We ran DFT (PBE) on NaCl-type yttrium antimonide (spin polarisation off) and found that its calculated band gap is 0.00 eV.
When Tb2SnS5 (Pbam, No. 55) is calculated with hybrid DFT (HSE06) (remark: 4f levels left out), the calculated band gap is 0.93 eV.